Crystal  Space group  Case  Method  Remark  Result
Sc5FePo6  P-31m, no. 162  -  HSE  not the ground state  net magnetic moment μ 0.24 μ_B/atom
WRuAg2  Cmcm, no. 63  -  GGA-PBEsol  -  formation enthalpy 0.49 eV/atom
WMoNiAl  F-43m  -  HISS  -  minimum optical phonon frequency ω_min at the Γ point (imaginary modes negative) 167.5 1/cm
AgCu2Al  P4/mmm, no. 123  -  r²SCAN  -  formation enthalpy -0.07 eV/atom
ScAgGa2  Fm-3m  -  MS-PBEl  -  volume per atom 17.8 Å³/atom
Si3Ge2Sn  I-4m2  -2.4% uniaxial strain along [001]  PET-MAD-S 1.6 (machine-learned potential)  -  volume per atom 23.0 Å³/atom
Ta2Co3Cu  R-3m  +6.75% shear strain between [0001] and [1-100]  GGA-PBEsol  -  electronic density of states near the Fermi level (within about 0.2 eV) 1.056 states/eV per atom; strain energy 18.93 meV per atom; τ 7.416 GPa
InGaAsP  P-4m2, no. 115  uniaxially strained by +0.75% along [001]  GFN1-xTB (tight binding)  -  minimum optical phonon frequency ω_min at the Γ point (imaginary modes negative) 32.19 1/cm